Crystal  Symmetry  System  Theory  DOS near E_F (about ±0.2 eV) [states/eV per atom]
Ti2TaRu3Ge3  Amm2  -  DFT-PBE  0.607
TiTaSiGe  Pmmm  -3% biaxial strain in the (010) plane, other dimensions held  revTPSS  0.429